Calculated properties

## amorphous SiO2 surface with an OH density of 4.1 nm⁻², reaction O-H* + SiH(NMe2)3 → O-SiH(NMe2)2* + HNMe2 (SiH(NMe2)3 = tris(dimethylamino)silane) at a full inhibitor layer of (dimethylamino)trimethylsilane (bound by SiMe3(NMe2) + H* → SiC3H9* + C2H7N; 2.8 per nm²), surface cell area 1.45 nm²
optB88-vdW//r²SCAN+rVV10 results
remark: not checked against measurements; a higher saddle may lie on the way; an unconfirmed saddle; one patch of a glass that a learned potential made; the slab has a lower form
transition-state energy (relative to the separated reactants): 1.29 eV
activation barrier (from the adsorbed state): 2.15 eV
shift of the transition-state energy by the inhibitor (inhibited less uninhibited surface, each at its best site): 2.12 eV

## amorphous Al2O3 with 7.2 OH per nm², reaction O-H* + MoOCl4 → O-MoOCl3* + HCl at a full inhibitor layer of acetylacetone (enol) (bound by Hacac + OH* → C5H7O2* + H2O; 3.6 per nm²), 1.11 nm² cell
r²SCAN+rVV10 results
remark: not checked against measurements; from a constrained structure, not a true saddle; one patch of a glass that a learned potential made; the slab has a lower form
transition-state energy (relative to the separated reactants): 1.18 eV
shift of the transition-state energy by the inhibitor (inhibited less uninhibited surface, each at its best site): 2.45 eV

## (2×2) oxygen-covered Ru(0001) surface (¼ ML in threefold hcp sites), reaction Ru(EtCp)2 → C14H17Ru* + H* (by C-H scission, on the surface's metal atoms; Ru(EtCp)2 = bis(ethylcyclopentadienyl)ruthenium), surface cell area 1.01 nm²
optB88-vdW//r²SCAN+rVV10 results
remark: r2SCAN+rVV10 missed its lab check on barriers
transition-state energy (relative to the separated reactants): -0.94 eV

## bare TiN(100), reaction H2 → H* + H* (on the surface's metal atoms), 1.16 nm² cell
RPBE//r²SCAN+rVV10 results
remark: r2SCAN+rVV10 missed its lab check on barriers
transition-state energy (relative to the separated reactants): 1.39 eV

## amorphous Si3N4, surface groups: 4.3 NH2/nm² + 4.3 NH/nm², reaction N-[C3H7Cl2Si]* + MoO2Cl2 → N-MoOCl2(O[C3H7Cl2Si])* at a full inhibitor layer of trichloro(propyl)silane (bound by Si(nPr)Cl3 + H* → SiC3H7Cl2* + HCl; 2.6 per nm²), surface cell area 1.16 nm²
HSE06-D3(BJ)//r²SCAN+rVV10 results
remark: not checked against measurements; its edge-sharing tetrahedra may be unusually reactive; one patch of a glass that a learned potential made; the slab has a lower form; the top may be a constrained point on the way into the layer
transition-state energy (relative to the separated reactants): 1.76 eV
activation barrier (from the adsorbed state): 2.42 eV

## clean (110) surface of molybdenum, reaction Mo(CO)6 → Mo(CO)5* + CO* at a full inhibitor layer of (dimethylamino)trimethylsilane (bound by SiMe3(NMe2) → SiC5H14N* + ½ H2; 2.0 per nm²), surface cell area 1.54 nm²
r²SCAN+rVV10 results
remark: not checked against measurements; from a constrained structure, not a true saddle; the inhibitors move aside, over an unknown barrier; the top may be a constrained point on the way into the layer
transition-state energy (relative to the separated reactants): 0.28 eV
shift of the transition-state energy by the inhibitor (inhibited less uninhibited surface, each at its best site): 5.59 eV

## amorphous HfO2 surface with an OH density of 6.7 nm⁻², reaction [C4H10O3P]H* + Hf(NEtMe)4 → [C4H10O3P]Hf(NEtMe)3* + HNEtMe (Hf(NEtMe)4 = tetrakis(ethylmethylamido)hafnium) at a full inhibitor layer of butylphosphonic acid (bound by BuPO3H2 + OH* → PC4H10O3* + H2O; 3.3 per nm²), surface cell area 1.19 nm²
r²SCAN+rVV10 results
remark: not checked against measurements; from a constrained structure, not a true saddle; one patch of a glass that a learned potential made
transition-state energy (relative to the separated reactants): -0.28 eV
activation barrier (from the adsorbed state): 0.51 eV

## clean (110) surface of tungsten, reaction [C2H5O]* + HfCl4 → Cl* + [C2H5O]HfCl3 at a full inhibitor layer of ethanol (bound by EtOH → C2H5O* + ½ H2; 6.7 per nm²), surface cell area 1.48 nm²
optB88-vdW//r²SCAN+rVV10 results
remark: not checked against measurements; a higher saddle may lie on the way; a lower path may exist; an unconfirmed saddle
transition-state energy (relative to the separated reactants): 1.29 eV
activation barrier (from the adsorbed state): 1.84 eV

## clean (111) surface of copper, reaction Hf(NMe2)4 → Hf(NMe2)3* + NMe2* (Hf(NMe2)4 = tetrakis(dimethylamido)hafnium) at a full inhibitor layer of CF3COOH (bound by CF3COOH → C2O2F3* + ½ H2; 6.1 per nm²), surface cell area 1.48 nm²
optB88-vdW//r²SCAN+rVV10 results
remark: not checked against measurements; a lower path may exist; from a constrained structure, not a true saddle; the inhibitors move aside, over an unknown barrier
transition-state energy (relative to the separated reactants): 3.54 eV

## clean Si(001)-2×1, reaction PH3(g) → PH2* + H* (dissociative adsorption; PH2 goes to the Si atom and H to the C atom) at the two atoms of one dimer (bare Si and bare C), 2.36 nm² cell
r²SCAN+rVV10 results
remark: this method missed its lab check on barriers
transition-state energy (relative to the separated reactants): -0.28 eV
reverse barrier: 2.19 eV

## a-SiCN:H with 39 at.% H (modeled as Si36N22C28H54), reaction Si-C + NH3 → Si-NH2 + H-C of one molecule with one Si-C bond, typical-bond average, N = 3
rev-vdW-DF2 on r²SCAN+rVV10 geometries results
remark: barely checked against measurements; the glass is a bond-switching model; probably about 0.2 eV too low, to judge by coupled cluster on molecules
transition-state energy (relative to the free gas and the empty glass): 2.91 eV
activation barrier (from the molecule's lowest state beside the bond): 3.09 eV